{"formula": "Na6MnSe4", "sg": "#186", "xc": "r2SCAN+rVV10", "electron mass (in the ab plane) [m_e]": 0.29, "electron mass (along c) [m_e]": 0.29}
{"formula": "Mg3(AsO4)2·8H2O", "sg": "C2/m", "xc": "r2SCAN+rVV10", "electron mass (at 16° from the normal to the ab plane) [m_e]": 0.47, "electron mass (at 16° from a) [m_e]": 0.50, "electron mass (along b) [m_e]": 0.51}